Calculated properties

Formula, Case, Theory, Remark, Result
"α-In2Se3-type monolayer GaInS3 (S-Ga-S-In-S, bottom to top)", "AbBaC-stacked polar form on its own relaxed lattice, the reference polar form having its fourfold metal below", LDA, not checked against measurements, energy relative to the polar form 4.99 meV per 5-atom cell
α-In2Se3-type monolayer of In2S2Se (S-In-S-In-Se from the bottom), "the polar form is the one with its fourfold metal below, lowest form kept from a search in a 1×1 cell, on the polar form's lattice, space group Cm", r²SCAN+rVV10, "not checked against measurements; only roughly relaxed, and may have returned to the polar or another known form", energy relative to the polar form -1.00 meV per 5-atom cell; absolute value of the vacuum-level step across it 1.73 V; geometric thickness (between the outermost planes of atomic centers) 6.46 angstrom
α-In2Se3-type Ga2Se2Te monolayer ordered Se-Ga-Te-Ga-Se upward, "in a form with one fourfold metal, as in the polar form, but sheared, on the polar form's lattice", r²SCAN+rVV10, "not checked against measurements; rough, as the gap is nearly or fully closed; the gap closes away from the polar form, so it's sensitive to the k-mesh; the polar form is unstable", energy relative to the polar form -6.91 meV per 5-atom cell
α-In2Se3-structured In2Te3 single layer, "octahedral-metal form with centred middle anion (AbCaB), at the polar phase's lattice", HSE06 on r²SCAN+rVV10 geometries, not checked against measurements, energy relative to the polar form 316.47 meV per 5-atom cell
α-In2Se3-structured Ga2Se3 single layer, "lowest-energy structure from a 1×1 supercell search, polar-phase lattice, space group C2", r²SCAN+rVV10, "not checked against measurements; only roughly relaxed, and may have returned to the polar or another known form", energy relative to the polar form 35.00 meV per 5-atom cell; absolute value of the vacuum-level step across it 0.00 V; geometric thickness (between the outermost planes of atomic centers) 6.44 angstrom
"α-In2Se3-type monolayer GaInTe3 (Te-Ga-Te-In-Te, bottom to top)", "AbBaC polar variant clamped to the reference lattice, the reference being the polar form with tetrahedral metal at the bottom", r²SCAN, "not checked against measurements; the gap closes away from the polar form, so it's sensitive to the k-mesh", energy relative to the polar form 9.43 meV per 5-atom cell
"α-In2Se3-type monolayer AlInTe3 (Te-Al-Te-In-Te, bottom to top)", "reversed form (fourfold metal above) on the polar form's lattice, polar form being the one with its fourfold metal below", HSE06 on r²SCAN+rVV10 geometries, not checked against measurements, energy relative to the polar form 1.30 meV per 5-atom cell; change in electrostatic potential from the vacuum below to the vacuum above 1.222 V
"α-In2Se3-type Ga2SeTe2 QL, atomic order Se-Ga-Te-Ga-Te (bottom first)", "AbCaB phase, octahedral–octahedral, middle anion central, in-plane lattice held at the polar value, zero at the polar form with the fourfold cation beneath", r²SCAN+rVV10, "not checked against measurements; rough, as the gap is nearly or fully closed; the gap closes away from the polar form, so it's sensitive to the k-mesh; the polar form is unstable", energy relative to the polar form 306.68 meV per 5-atom cell
an α-In2Se3-type monolayer of In2SeTe2 (Se-In-Te-In-Te from the bottom), "the polar form is the one with its fourfold metal below, lowest form kept from a search in a 1×1 cell, on the polar form's lattice, space group Cm", r²SCAN+rVV10, "not checked against measurements; rough, as the gap is nearly or fully closed; only roughly relaxed, and may have returned to the polar or another known form", energy relative to the polar form 0.00 meV per 5-atom cell; absolute value of the vacuum-level step across it 0.81 V; geometric thickness (between the outermost planes of atomic centers) 7.21 angstrom
α-In2Se3-structured AlInSe2Te monolayer ordered Se-Al-Te-In-Se from its bottom face, "reversed form (fourfold metal above) on the polar form's lattice, polar form being the one with its fourfold metal below", r²SCAN+rVV10, not checked against measurements, energy relative to the polar form -17.90 meV per 5-atom cell; change in electrostatic potential from the vacuum below to the vacuum above 1.293 V
α-In2Se3-structured In2O3 single layer, "in a form that is polar, but stacked as AbBaC, on the polar form's lattice", LDA, not checked against measurements, energy relative to the polar form -0.83 meV per 5-atom cell
"α-In2Se3-type Al2SeTe2 QL, atomic order Se-Al-Te-Al-Te (bottom first)", "the polar form is the one with its fourfold metal below, in a form with sixfold metals and the middle anion off-centre, on its own relaxed lattice", LDA, "not checked against measurements; rough, as the gap is nearly or fully closed; the gap closes away from the polar form, so it's sensitive to the k-mesh", energy relative to the polar form -26.75 meV per 5-atom cell
α-In2Se3-type Ga2SSe2 monolayer ordered Se-Ga-S-Ga-Se upward, "in a form with sixfold metals and the middle anion centred (AbCaB), on its own relaxed lattice", r²SCAN, not checked against measurements, energy relative to the polar form 608.88 meV per 5-atom cell
α-In2Se3-structured Ga2O3 single layer, "in a form that is polar, but stacked as AbBaC, on the polar form's lattice", r²SCAN, not checked against measurements, energy relative to the polar form 2.24 meV per 5-atom cell
α-In2Se3-structured Al2Se3 single layer, "octahedral-metal form with centred middle anion (AbCaB), at the polar phase's lattice", LDA, not checked against measurements, energy relative to the polar form 114.41 meV per 5-atom cell